crystal & symmetry & system & method & remark & result \\
\hline
tetragonal calcium zinc gallium silicide Ca2Zn3Ga4Si & P-4m2 & Va_Zn^{×} (5-fold site), calculated in a cell of 30 atoms & r2SCAN & - & average outward breathing displacement of the defect's nearest neighbours -0.133 Å; maximum displacement of a host atom from its unrelaxed position 0.146 Å \\
tetragonal TiCoAgAl intermetallic & P4mm & - & PBEsol & - & second-order elastic constant C13 124.3 GPa; second-order elastic constant C33 182.2 GPa; second-order elastic constant C44 83.21 GPa; νH 0.331; isotropic aggregate VP 5.535 km s⁻¹; polycrystalline shear wave velocity 2.784 km s⁻¹ \\
orthorhombic zinc tin oxide ZnSnO3 & Pnc2 & (010)-oriented surface, 7.8 Å thick layer & rigid-ion Morse (force field) & - & γ_surf 1.54 J/m2 \\
cubic lithium palladium antimonide Li2PdSb & F-43m & Va_Li^{×} (next to 4 Li and 4 Sb), 32 atoms per supercell, pure elements as reference & HSE06 & doubtful: it includes the strain energy of another functional's geometry & formation energy E_f 1.14 eV \\
monoclinic Ca2Ir2GaAl intermetallic & C2/c & Ru_Ir, 1 in every 8 substituted & HSE06 & - & electronic density of states near the Fermi level (within about 0.4 eV) 0.355 states/eV per atom \\
CsLi2Sb & Pmmn & Bi substituting for Sb, 1 in 8 & HSE06 & - & lattice parameter along the a axis 4.811 Å; length of lattice vector b 7.549 Å; c 7.051 Å; mean dopant-site bond length (CN = 6) 2.857 Å; change in average atomic volume 0.665 % \\
tetragonal MgAg2Cu intermetallic & I4/mmm & - & PET-MAD-S 1.6 (machine-learned potential) & without LO-TO splitting & highest optical phonon frequency at Γ 259 cm-1 \\
AlGeTe3 & - & Va_Ge^{×} in a sheet, 40 atoms per supercell, pure elements as reference & MACE-MPA-0+D3(BJ) (machine-learned potential) & - & formation energy E_f 0.70 eV \\
monoclinic Ni5AuAgIn5 intermetallic & Cm & - & r2SCAN+rVV10 & - & electronic density of states near the Fermi level (within about 0.4 eV) 0.460 states/eV per atom \\
tetragonal strontium lead telluride Sr3PbTe4 & P4/mmm & (110)-oriented surface, 9.8 Å thick layer & HSE06 & - & calculated energy gap 1.92 eV \\
zinc-blende HgS & - & Rh_Hg, 1 in every 16 substituted & PBEsol & doubtful: the moment doesn't fit the electron count, so bands are partly filled on this k-mesh & M_tot per cell 1.965 Bohr magnetons; largest local magnetic moment (spin contribution) 0.937 Bohr magnetons \\
triclinic MgCu3Zn9 intermetallic & P-1 & Va_Cu^{×} (next to 2 Cu and 8 Zn), calculated in a cell of 26 atoms & HSE06 & - & electronic density of states near the Fermi level (within about 0.4 eV) 0.210 states/eV per atom \\
tetragonal Ta2Pt9In intermetallic & P4/mmm & Ta_Pt^{×} (site 4 of 4), calculated in a cell of 24 atoms & r2SCAN & - & electronic density of states near the Fermi level (within about 0.4 eV) 0.467 states/eV per atom \\
K2Li2SeTe & P4mm & - & HSE06 & - & calculated largest energy gap near the Fermi level 3.239 eV; calculated ε(lowest unoccupied) − ε(highest occupied) 3.239 eV \\
rhombohedral Ca4Ag2ZnGa intermetallic & R-3m & Cd_Ag, 1 in every 8 substituted & HSE06 & - & electronic density of states near the Fermi level (within about 0.4 eV) 0.497 states/eV per atom \\
Mg3Ga & Pm-3m & (311) surface, 11.7 Å film & HISS & - & electronic density of states near the Fermi level (within about 0.2 eV) 0.333 states/eV per atom \\
monoclinic titanium gallium carbide Ti8GaC4 & C2/m & Sc_Ti (site 2 of 2), 1 in every 16 substituted & r2SCAN & - & energy of substitution 0.27 eV \\
rhombohedral Mn5Al8 intermetallic & R3m & - & LDA & doubtful: the smearing may have much effect on the result & largest local magnetic moment (spin contribution) 0.007 Bohr magnetons \\
rhombohedral Sn2HfSiO6 & R3 & isolated sheet, N = 4 layers & HSE06 & - & calculated minimum direct energy gap 3.800 eV \\
Ta3W intermetallic & - & (110)-oriented film, around 9 angstroms thick, outermost tungsten swapped out for rhenium & HISS & - & calculated energy gap 0.00 eV \\
orthorhombic AgCu6 intermetallic & Immm & (010)-oriented surface, 3.5 Å thick layer & r2SCAN & - & calculated energy gap 0.00 eV \\
trigonal CaScCu2Ga2 intermetallic & P-3m1 & - & vdW-DF & doubtful: it includes the strain energy of another functional's geometry & formation energy per atom -0.44 eV per atom \\
tetragonal barium titanium rhodium phosphide BaTiRhP2 & I-4m2 & (100)-oriented surface, 5.9 Å thick layer & r2SCAN & - & electron work function 3.75 eV \\
orthorhombic titanium tin oxide Ti3SnO8 & Immm & - & revTPSS & - & electron effective mass 0.83 m_e \\
tetragonal ZrW4Mo5 intermetallic & P4/mmm & - & vdW-DF3-opt2 & - & electronic density of states near the Fermi level (within about 0.2 eV) 0.593 states/eV per atom \\
hexagonal Ca2Zn2SiGe & P-6m2 & Va_Zn^{×} (next to 3 Si), calculated in a cell of 24 atoms & r2SCAN & - & electronic density of states near the Fermi level (within about 0.4 eV) 0.234 states/eV per atom \\
monoclinic Ga5N2As3 & C2 & - & PBEsol & doubtful: the average over energy may be far from the value at the Fermi level itself, and can even change the other way & electronic density of states near the Fermi level (within about 0.4 eV) 0.040 states/eV per atom \\
orthorhombic WRh3 intermetallic & Pmmn & (001)-oriented surface, 14.2 Å thick layer & HSEsol & - & calculated energy gap 0.00 eV \\
orthorhombic Ta2W intermetallic & Cmcm & (110)-oriented surface, 9.4 Å thick layer & PET-OMat-S (machine-learned potential) & - & γ_surf 3.01 J/m2 \\
tetragonal barium cobalt zinc nitride Ba2CoZnN & P4/mmm & Mg_Zn, 1 in every 6 substituted & r2SCAN+rVV10 & - & electronic density of states near the Fermi level (within about 0.4 eV) 0.594 states/eV per atom \\
triclinic tantalum molybdenum carbide Ta2Mo2C3 & P-1 & Ta_Mo^{×}, 28 atoms per supercell, pure elements as reference & MACE-MPA-0 (machine-learned potential) & - & formation energy E_f -1.01 eV \\
Zr3S5Te & - & Br_S (site 1 of 2) in a sheet, 1 in every 20 substituted & r2SCAN & - & lattice parameter along the a axis 6.482 Å; distance between the outermost atomic planes 3.595 Å; mean dopant-site bond length (CN = 3) 2.878 Å; per-atom area change ΔA/A0 -0.185 % \\